Crystal; System; Theory; Remark; Length of the shortest adsorbate-to-surface N-Ga bond [angstrom]; Shortest N-H···F hydrogen bond length, from adsorbate H to acceptor F [angstrom]; Largest C-N bond length change, adsorbed minus free molecule [angstrom]; Largest N-H bond length change, adsorbed minus free molecule [angstrom]; Largest C-H bond length change, adsorbed minus free molecule [angstrom]
HNMe2 adsorbed on GaN(0001), with three F for every four top Ga atoms; coverage 0.95 per nm², intact; r²SCAN+rVV10; "the slab has an unscreened polarization field; a bond of the surface opens"; 2.02; 2.11; 0.040; 0.016; -0.012